Computed values

| compound | space group | case | functional | remark | top optical phonon [cm-1] |
|---|---|---|---|---|---|
| CaAlSi | Imma, No. 74 | - | PET-OMAD-S (machine-learned potential) | without LO-TO splitting | 373 |
| MgZnO2 | P-4m2, No. 115 | at p = 3 GPa | PBEsol | without LO-TO splitting | 559 |
| Cs4RbCuO2Te | P4/mmm | - | PBEsol | without LO-TO splitting | 608 |
| Rb2AcYSe4 | P2/m, No. 10 | - | PBEsol | without LO-TO splitting | 175 |
| AsCl2Br | P1, No. 1 | at p = 4 GPa | PET-OMat-S+D3(BJ) (machine-learned potential) | without LO-TO splitting | 337 |
| Ag3CuCl4 | I-42m, No. 121 | (100) in-plane biaxial strain of +2.4% | MACE-MPA-0 (machine-learned potential) | without LO-TO splitting | 213 |
| Cd3HgZn2Se6 | P3m1, No. 156 | - | PET-OMat-S (machine-learned potential) | without LO-TO splitting | 211 |
| SnWS4 | P2/m, No. 10 | - | rVV10 | without LO-TO splitting | 345 |
| MgFePt2 | P4/mmm, No. 123 | - | EAM (force field) | doubtful: it relaxed to a cell whose proportions differ from the given one's by over 8%; without LO-TO splitting | 263 |
| Ba4ZnCd | Cmmm | -1.5% biaxial strain in the (001) plane | PET-OMat-S (machine-learned potential) | without LO-TO splitting | 92 |
| RbLi2SbBr6 | R-3, No. 148 | (0001) in-plane biaxial strain of +0.8% | vdW-DF-cx | without LO-TO splitting | 307 |
| Al4PSb3 | R3m, No. 160 | - | r²SCAN | without LO-TO splitting | 421 |